1. TiSiO4 (space group Pmmm, #47): rigid-ion Morse (force field) volume 9 Å³/atom
2. Mg5BeNiS8 (space group Immm): r2SCAN volume 17 Å³/atom
3. Ge6S5 (space group C2/m, #12): PBEsol volume 19 Å³/atom
4. Y3ScIn4O12 (space group Pm, #6): PBEsol calculated band gap 2.8 eV
5. HfNi2Al5 (space group I4/mmm), -3% biaxial strain in the (001) plane: r2SCAN strain normal to the (001) plane 2.190 %
6. BaIn2 (space group P6/mmm, #191): GAM (remark: doubtful: it relaxed to a cell whose proportions differ from the given one's by over 8%) density of states within about 0.4 eV of the Fermi level 0.757 states/eV per atom
7. Cs2RhF6 (space group P-3m1, #164): PBEsol density 4.865 g/cm³, mean distance to the nearest neighbour 2.185 Å, lattice constant a 6.148 Å, lattice constant c 5.033 Å, mean distance from the Rh site to its 6 nearest neighbours 1.922 Å [measured: a = 6.19, c = 5 Å (trigonal)]
8. CaNa2I4 (space group C2/m, #12): PBEsol density 3.891 g/cm³, mean distance to the nearest neighbour 3.124 Å, lattice constant a 14.93 Å, lattice constant b 4.338 Å, lattice constant c 9.521 Å, β of the conventional cell 124.8 °
9. W2Ru5Ni (space group Amm2, #38): HSE06 density of states within about 0.2 eV of the Fermi level 0.399 states/eV per atom, shear modulus (Hill average) 182.5 GPa, Young's modulus (Hill average) 464.4 GPa, Poisson's ratio (Hill average) 0.273, longitudinal speed of sound in a polycrystal 6.377 km/s, transverse speed of sound in a polycrystal 3.566 km/s
10. MgCd5Se2Te4 (space group P3m1, #156): GAM electron effective mass 0.07 m_e
11. Y3O2 (space group R-3m, #166), in the unit cell of Y3N2: LDA (remark: doubtful: the average over energy may be far from the value at the Fermi level itself, and can even change the other way) density of states within about 0.2 eV of the Fermi level 0.856 states/eV per atom
12. CI3F3Si (space group C2/m): HSE06+D3 lattice constant a 12.54 Å, lattice constant b 10.98 Å, lattice constant c 7.390 Å, density 3.166 g/cm³, mean distance to the nearest neighbour 1.823 Å, β of the conventional cell 99.70 °
13. SiH3Cl (space group Cmc2_1, #36): HSE06+D3 lattice constant a 7.132 Å, lattice constant b 5.632 Å, lattice constant c 8.449 Å, density 1.303 g/cm³, mean distance to the nearest neighbour 1.594 Å
14. BaPr2Sc2O7 (space group I4/mmm, #139): MACE-MPA-0 (machine-learned potential) lowest optical phonon at the zone centre (negative if imaginary) -53.15 cm⁻¹
15. Cu4O3 (space group I4_1/amd, #141), under biaxial strain of -2.4% in the (110) plane: HISS magnetic moment 0.3 μB/atom
16. Pd2NiSn4 (space group R-3m, #166), +4.5% uniaxial deformation along [1-100]: HISS volume 20 Å³/atom
17. Y2Ni3 (space group Cmce): r²SCAN+rVV10 formation energy -0.4 eV/atom
18. Cs3Na2Cl3IBr (space group I-4m2), on the lattice of Cs3Ag2Cl3IBr: B1WC calculated band gap 4.4 eV
19. C4H5PO4S (space group P-1, #2): rVV10 (remark: doubtful) electron effective mass 4.92 m_e
20. MnCoPtAl (space group F-43m, #216): LDA density of states within about 0.2 eV of the Fermi level 0.372 states/eV per atom, mean Fermi velocity 4.964 10⁵ m/s, spin polarisation near the Fermi level 18.79 %, largest spin moment on one atom 3.212 μB, magnetocrystalline anisotropy (positive for an easy axis) 0.000 meV/atom, magnetocrystalline anisotropy per volume (positive for an easy axis) 0.000 MJ/m³
21. CsHgAs3O6 (space group R3, #146): MACE-MPA-0 (machine-learned potential) (remark: without LO-TO splitting) highest zone-center phonon 744 cm-1
22. Hf6Bi2P (space group P-62m, #189): LDA density of states within about 0.2 eV of the Fermi level 0.724 states/eV per atom
23. Sc2Rh6B (space group Fm-3m, #225): PBEsol volume 14 Å³/atom
24. Sc4La4Sb3As (space group Amm2, #38): PBEsol volume 25 Å³/atom